[B2GP-PLYP-D3(BJ)//ωB97X-D3(BJ)] SiFBrI + I⁻ channel of DEA to gaseous SiFBrI₂ (remark: not checked against measurements): thermodynamic threshold (T = 0 K) = 0.11 eV
[r2SCAN-D4//ωB97X-D3(BJ)] dissociative electron attachment to gas-phase GeCl₂(py) yielding GeCl₂⁻ and pyridine, py: pyridine (remark: not checked against measurements): thermodynamic threshold (T = 0 K) = -0.50 eV
[r2SCAN-D4//ωB97X-D3(BJ)] the gas-phase dissociative ionization e⁻ + ICl2 → ICl⁺ + Cl + 2 e⁻ (remark: not checked against measurements): thermodynamic threshold (T = 0 K) = 11.12 eV
[r2SCAN-D4//ωB97X-D3(BJ)] TaOI⁺ formation from gas-phase TaOI₂ (e⁻ + TaOI₂ → TaOI⁺ + I + 2e⁻) (remark: not checked against measurements): thermodynamic threshold (T = 0 K) = 11.50 eV
[PBE0-D3(BJ)//ωB97X-D3(BJ)] gas-phase dissociative electron attachment e⁻ + ZnF(acac) → ZnF⁻ + acac, acac: acetylacetonato (remark: not checked against measurements): thermodynamic threshold (T = 0 K) = 2.10 eV
[ωB97M-V//ωB97X-D3(BJ)] NCO⁺ + SiH + 2e⁻ fragmentation channel of gas-phase SiH(NCO) under electron impact (remark: not checked against measurements): thermodynamic threshold (T = 0 K) = 16.42 eV
[B2GP-PLYP-D3(BJ)//ωB97X-D3(BJ)] the gas-phase dissociative electron attachment e⁻ + SnCl3(OEt) → SnCl3 + OEt⁻ (remark: not checked against measurements): thermodynamic threshold (T = 0 K) = 1.50 eV
[CCSD(T)//ωB97X-D3(BJ)] gas-phase dissociative electron attachment e⁻ + GeMe2(NH2)2 → GeMe(NH2)2 + CH3⁻ (remark: not checked against measurements): thermodynamic threshold (T = 0 K) = 3.34 eV
[r2SCAN-D4//ωB97X-D3(BJ)] gas-phase EI fragmentation pathway OF₂ + e⁻ → OF + F⁺ + 2e⁻ (remark: not checked against measurements): thermodynamic threshold (T = 0 K) = 19.22 eV
[ωB97M-V//ωB97X-D3(BJ)] the gas-phase dissociative ionization e⁻ + SiF(NH2)3 → SiF(NH2)2 + NH2⁺ + 2 e⁻ (remark: not checked against measurements): thermodynamic threshold (T = 0 K) = 16.08 eV
[ωB97M-V//ωB97X-D3(BJ)] electron-impact cracking of W(C₆H₆)(CO)₂ gas to W(CO)₂⁺ + C₆H₆ + 2e⁻ (remark: not checked against measurements; a ground state's spin is unsure): thermodynamic threshold (T = 0 K) = 10.64 eV
[PBE0-D3(BJ)//ωB97X-D3(BJ)] PBr + Br⁻ channel of DEA to gaseous PBr₂ (remark: not checked against measurements): thermodynamic threshold (T = 0 K) = -0.51 eV
[ωB97M-V//ωB97X-D3(BJ)] gas-phase dissociative electron attachment e⁻ + NiCpF → NiF + Cp⁻ (remark: not checked against measurements): thermodynamic threshold (T = 0 K) = 1.78 eV
[B2GP-PLYP-D3(BJ)//ωB97X-D3(BJ)] gas-phase dissociative electron attachment e⁻ + Zr(OtBu)4 → Zr(OtBu)3⁻ + OtBu (remark: not checked against measurements): thermodynamic threshold (T = 0 K) = 4.83 eV
[B2GP-PLYP-D3(BJ)//ωB97X-D3(BJ)] gas-phase dissociative electron attachment e⁻ + Ti(NMe2)2(OH) → Ti(NMe2)2 + OH⁻ (remark: not checked against measurements): thermodynamic threshold (T = 0 K) = 3.57 eV
[ωB97M-V//ωB97X-D3(BJ)] ZnH⁺ formation from gas-phase ZnHCl (e⁻ + ZnHCl → ZnH⁺ + Cl + 2e⁻) (remark: not checked against measurements): thermodynamic threshold (T = 0 K) = 12.47 eV
[CCSD(T)//ωB97X-D3(BJ)] the gas-phase dissociative ionization e⁻ + ZrHCl2 → ZrCl2⁺ + H + 2 e⁻ (remark: not checked against measurements): thermodynamic threshold (T = 0 K) = 10.37 eV
[r2SCAN-D4//ωB97X-D3(BJ)] gas-phase ion-pair formation e⁻ + TiCpH → TiCp⁺ + H⁻ + e⁻ (remark: not checked against measurements): thermodynamic threshold (T = 0 K) = 7.93 eV
[B2GP-PLYP-D3(BJ)//ωB97X-D3(BJ)] gas-phase dissociative ionization e⁻ + BBr3(py) → BBr3⁺ + pyridine + 2 e⁻, py: pyridine (remark: not checked against measurements): thermodynamic threshold (T = 0 K) = 11.60 eV
[B2GP-PLYP-D3(BJ)//ωB97X-D3(BJ)] the gas-phase dissociative ionization e⁻ + SeOF2 → SeF2 + O⁺ + 2 e⁻ (remark: not checked against measurements): thermodynamic threshold (T = 0 K) = 18.13 eV
[PBE0-D3(BJ)//ωB97X-D3(BJ)] the gas-phase dissociative ionization e⁻ + CF2CFCF2 → C2F3 + CF2⁺ + 2 e⁻, parent molecule: pentafluoroallyl radical (remark: not checked against measurements): thermodynamic threshold (T = 0 K) = 14.69 eV
[ωB97M-V//ωB97X-D3(BJ)] gas-phase dissociative ionization e⁻ + Hf(vinyl)(OMe)3 → Hf(vinyl)(OMe)2 + OCH3⁺ (rearranged) + 2 e⁻ (remark: not checked against measurements): thermodynamic threshold (T = 0 K) = 12.44 eV
[B2GP-PLYP-D3(BJ)//ωB97X-D3(BJ)] gas-phase dissociative ionization e⁻ + GaH2(OMe) → GaH2⁺ + OCH3 + 2 e⁻ (remark: not checked against measurements): thermodynamic threshold (T = 0 K) = 11.03 eV
[CCSD(T)//ωB97X-D3(BJ)] reaction Zn(O₂CH)(g) + e⁻ → Zn⁺(g) + O₂CH(g) + 2e⁻ (remark: not checked against measurements): thermodynamic threshold (T = 0 K) = 11.75 eV
[B2GP-PLYP-D3(BJ)//ωB97X-D3(BJ)] the gas-phase dissociative electron attachment e⁻ + Nb(vinyl)F4 → NbF4⁻ + C2H3 (remark: not checked against measurements): thermodynamic threshold (T = 0 K) = 1.21 eV
[ωB97M-V//ωB97X-D3(BJ)] gas-phase ion-pair dissociation e⁻ + SnOI₂ → SnOI⁺ (rearranged) + I⁻ + e⁻ (remark: not checked against measurements): thermodynamic threshold (T = 0 K) = 6.29 eV
[PBE0-D3(BJ)//ωB97X-D3(BJ)] RhO + O⁻ channel of DEA to gaseous RhO₂ (remark: not checked against measurements): thermodynamic threshold (T = 0 K) = 2.56 eV
[B2GP-PLYP-D3(BJ)//ωB97X-D3(BJ)] gas-phase dissociative electron attachment e⁻ + HMe-amd → Me-amd⁻ + H, parent molecule: N,N'-dimethylacetamidine (remark: not checked against measurements): thermodynamic threshold (T = 0 K) = 2.29 eV
[B2GP-PLYP-D3(BJ)//ωB97X-D3(BJ)] gas-phase dissociative electron attachment e⁻ + Te(OH)(OMe) → Te(OH) + OCH3⁻ (remark: not checked against measurements): thermodynamic threshold (T = 0 K) = 0.86 eV
[PBE0-D3(BJ)//ωB97X-D3(BJ)] gas-phase dissociative ionization e⁻ + HNsBu2 → CH3CHNHCH(CH3)CH2CH3 + C2H5⁺ + 2 e⁻, parent molecule: di-sec-butylamine: thermodynamic threshold (T = 0 K) = 11.31 eV
[r2SCAN-D4//ωB97X-D3(BJ)] H₂O⁺ + AlH + 2e⁻ fragmentation channel of gas-phase AlH(OH₂) under electron impact (remark: not checked against measurements; a structure keeps a stray imaginary mode): thermodynamic threshold (T = 0 K) = 12.79 eV
[PBE0-D3(BJ)//ωB97X-D3(BJ)] gas-phase dissociative ionization e⁻ + Ir(acac)(C4H6) → Ir(C4H6)⁺ + acac + 2 e⁻, acac: acetylacetonato, ligand: butadiene (remark: not checked against measurements): thermodynamic threshold (T = 0 K) = 11.39 eV